DFT results

We ran rVV10 on TiReSTe3 (space group P3m1, No. 156) and found that its volume is 25.7 Å³ per atom.